First-principles data

an N dangling bond (backed by two Si) near the interface of Si3N4 on the polar faces of GaN, 3.3 Å into the amorphous Si3N4 from interface 2, the N face, (000-1), of GaN against Si3N4, total charge 0, reaction: N-H → bare N + H on a nearby anion | RPBE (remark: one path at one site in one model; the reactants have a lower arrangement; not checked against measurements) | energy of the initial state relative to the neutral passivated site alone 0.30 eV